Simulation summary

β-Si3N4(0001) functionalized with NH2 at 6.0/nm² and NH at 6.0/nm², band of the scissor of NH2 bonded to Si (4 modes per cell) at the reacting site after the step N-H* + HfI4 → N-HfI3* + HI, 1.5 nm² cell by rev-vdW-DF2 (remark: such values missed their lab check in r2SCAN+rVV10; the product may have lower forms) -> harmonic vibrational frequency (intensity-weighted average) 1514 cm-1
α-cristobalite SiO2(101) surface with 4.9 single silanol groups per nm², band of the bend of OH bonded to Hf and Si (one mode per cell) at the reacting site after the step Ge-O-H* + HfCl4 → Ge-O-HfCl3* + HCl (earlier: GeCl4 binds at O-H and loses Cl as HCl, then H2O replaces the grafted group's Cl with OH, releasing HCl (three times)), 1.6 nm² cell by r2SCAN+rVV10 (remark: such values missed their lab check in r2SCAN+rVV10; the product may have lower forms) -> band position (harmonic approximation) 1227 cm-1, ω_harm (D in place of H) 926 cm-1
monoclinic HfO2(001) after amination, bearing bridging NH2 at 3.8 nm⁻² and bridging OH at 3.8 nm⁻², band of the bend of OH bonded to two Hf and Mo (the lower in wavenumber of 2 such; 2 modes per cell) at the reacting site after the step N-H* + MoO2Cl2 → N-MoO2Cl* + HCl, 1.1 nm² cell by DFT (PBEsol) (remark: such values missed their lab check in r2SCAN+rVV10; the product may have lower forms; less sure, as it couples to atoms that were held) -> harmonic vibrational frequency (intensity-weighted average) 579 cm-1
ZrHfO4 (space group Pc, no. 7), pair made of a substitutional silicon impurity at the hafnium site and the oxygen self-interstitial (Si_Hf–O_i), polar orthorhombic phase, Hf and Zr in alternate (001) planes, charge +2, at a 4-fold site of O, C1 symmetry, local vibrational mode: the highest of 5, mainly a stretch of O-O by RPBE at r2SCAN's lattice (remark: its lab check passed, but had no case like this) -> harmonic wavenumber ν̃ 911 cm-1